DFT results

crystal & theory & remark & result \\
\hline
Se for Si in plane 4 (site 1, with 1 Ge and 3 Si as neighbours) at a contact of amorphous Ti0.33(Si,Ge)0.67 on Si0.5Ge0.5, sample 2 & r2SCAN (VASP, unrelaxed) & - & segregation energy from the bulk -0.449 eV; shift of the electron barrier -1.01 eV \\
O* on -2%-strained Re_ML/Pd/Re(0001) & r2SCAN (our DFT code) & may be unconverged & change in work function at 1/4 ML -0.01 eV \\